MgNb₄O₁₀ (space group P1, no. 1); r2SCAN+SOC (remark: The undoped crystal's own electrons and holes change the coefficient by 10 μV/K or more up to 10¹⁹ per cm³ at 600 K and up to 10²⁰ at 900 K, and the second set's often at heavier doping and lower temperature too. Those values, of which some even have their sign reversed, hang on the gap, and on giving electrons and holes the same relaxation time. r2SCAN usually makes a gap too narrow. HSE06 gives these bands a gap of 1.26 eV); intrinsic thermopower along the most conductive direction at 300 K -165 uV/K; intrinsic thermopower along the most conductive direction at 600 K -116 uV/K; intrinsic thermopower along the most conductive direction at 900 K -337 uV/K; undoped Seebeck coefficient along the second-best conducting direction at 300 K -654 uV/K; undoped Seebeck coefficient along the second-best conducting direction at 600 K -376 uV/K; undoped Seebeck coefficient along the second-best conducting direction at 900 K -47 uV/K
Cu₂ZnSiTeSe₃ (space group Cm, no. 8), at 300 K; DFT-r2SCAN; lattice component of thermal conductivity (κ_l) 5.3 W m-1 K-1; κ_lat without phonon-isotope scattering 5.3 W m-1 K-1; lattice thermal conductivity at a grain size of 100 nm 2.4 W m-1 K-1; phonon thermal diffusivity 3.1 mm²/s; volumetric heat capacity at constant volume 1.73 MJ/(m³ K); heat-capacity-weighted relative anharmonic linewidth (% of phonon frequency) 2.1
Ba₂ErCu₃O₆ (space group P4/mmm, no. 123); DFT-r2SCAN (remark: may be too low, without LO-TO splitting); largest phonon frequency in the Brillouin zone 641 cm^-1
orthorhombic perovskite ZnGeO₃, at 600 K; DFT-r2SCAN; lattice thermal conductivity (κ_l) along [100] 3.7 W m-1 K-1; lattice thermal conductivity along the b axis 3.6 W m-1 K-1; κ_L along c 3.4 W m-1 K-1